{"formula": "IrPbCa2O6", "sg": "P2_1", "xc": "DFT-HSE06", "magnetization M [μ_B/atom]": 0.00}